Compound & Symmetry & Case & Functional & Remark & Result & expt. \\
\hline
RaAcGaO4 & I4mm, #107 & - & r2SCAN meta-GGA & - & total magnetic moment per atom 0.00 μB per atom & - \\
Ca3Cu2Si2 & R-3m, #166 & (0001)-oriented surface & r2SCAN meta-GGA & - & surface energy per unit area 0.35 J/m2 & - \\
Na3VO4 & Pnma & - & r2SCAN meta-GGA & - & volume per atom 14.8 Å^3/atom & - \\
AcPt2Si2 & P4/nmm, #129 & (111)-oriented surface & r2SCAN meta-GGA & - & work function φ 3.72 eV & - \\
AlAsO4 (framework type CHA) with Mg and a charge-balancing H⁺ & - & - & r2SCAN-D4 geometry with tabulated atomic radii & - & pore-limiting diameter (PLD) 2.5 angstrom & - \\
Ge: germanium with 3 O added, structure 4ce5cf & - & - & our DFT code (PBEsol) & - & energy difference ΔE with respect to the starting configuration -4.47 eV & - \\
Pb3V2O8Cl2 & P2/c, #13 & - & HSE06 hybrid DFT & - & theoretical min. direct gap 2.00 eV & - \\
K2BaO2 & R-3m & - & r2SCAN+rVV10 & - & total magnetic moment per atom 0.00 μB per atom & - \\
HfPtGe & Pnma, #62 & (112)-oriented surface & r2SCAN meta-GGA & - & surface energy per unit area 1.70 J/m2 & - \\
Zr3Sn8O22 & C2/m, #12 & - & r2SCAN meta-GGA & - & volume per atom 12.2 Å^3/atom & - \\
MoS2 grown at 650 °C with anion share 0.62, incorporating 15% WS2 and 10^17.85 phosphorus atoms per cm³ & - & - & our DFT code (r2SCAN) & in holes, at the solubility limit & log10 of the maximum achievable doping in cm⁻³ 17.47 & - \\
ThN2H2 & Pnma, #62 & (100)-oriented surface & r2SCAN+rVV10 & - & ionization energy 3.60 eV & - \\
CaCuSi & P63/mmc & (0001) surface, another cut & r2SCAN meta-GGA & - & surface energy per unit area 1.28 J/m2 & - \\
GaAlS3 & P-3m1, #164 & - & HSE06 hybrid DFT & - & theoretical electronic band gap 2.43 eV & - \\
NaBrO3 & P213, #198 & - & r2SCAN meta-GGA & - & E_ST(h⁺) 0.72 eV; energy of the self-trapped hole level above the valence band maximum 2.30 eV & - \\
CsI & Fm-3m & - & HSE06 hybrid DFT & - & theoretical min. direct gap 4.98 eV & CsI (B2 (CsCl type), Pm-3m): band gap = 6.4 eV (at zero pressure) \\
K3NaMo2O8 & C2/c, #15 & - & r2SCAN meta-GGA & - & theoretical density 3.22 g/cm3; energy above the lowest-energy combination of other phases 1 meV per atom; cohesive energy 4.96 eV per atom & - \\
ZnBeAlF7 & P21/m, #11 & ion: Zn, by: vacancy, directions: 1 & r2SCAN (on a learned potential's structures, which DFT didn't relax again where its forces were small, with any size correction from that potential's own relaxations) & - & Zn migration energy E_m (vacancy mechanism) 0.13 eV & - \\
4H-SiC, doped with 10^20.55 cm⁻³ Al and 10^19.7 cm⁻³ N, grown at 1900 °C with anion share 1 & - & - & VASP (PBEsol with hybrid band edges) & - & log₁₀ of the free-hole density n_h in cm⁻³ 17.63; compensating charge density (log10 of the value in cm⁻³) 19.27; supersaturation expressed as a chemical potential difference 0.366 eV & - \\
orthorhombic GdAlO3 & - & - & r2SCAN meta-GGA & - & theoretical density 7.44 g/cm3; energy above the lowest-energy combination of other phases -20 meV per atom; cohesive energy 6.81 eV per atom & density = 7.44 g/cm³ (perovskite) \\
Eu2NF2 & P4/nmm & - & r2SCAN meta-GGA & - & volume per atom 14.9 Å^3/atom & - \\
PbZnF6 & R-3, #148 & - & r2SCAN+rVV10 & - & total magnetic moment per atom 0.00 μB per atom & - \\
Hf2CuSb3 & P-4m2 & - & r2SCAN+rVV10 & - & theoretical density 10.15 g/cm3; energy above the lowest-energy combination of other phases 51 meV per atom; cohesive energy 4.73 eV per atom; DOS at E_F 0.50 per eV per atom & - \\
SnSe with Na impurities at 10^18.25 cm⁻³, grown at 310 °C under conditions corresponding to 1 on a scale from anion-poor (0) to anion-rich (1) & - & - & our DFT code (r2SCAN) & in holes, at the solubility limit & log10 of the maximum achievable doping in cm⁻³ 19.96 & - \\